First-principles data

## Pt5CdP [P4/mmm]
OFR2 results
density of electronic states g(E) within roughly 0.2 eV on either side of the Fermi level: 0.427 states/eV per atom